r²SCAN gives rhombohedral ordered Zn0.2Cd0.8S0.4Se0.6 (R3m) (remark: doubtful) an average high-frequency dielectric constant of 6.185 and a n∞ (orientational average) of 2.487.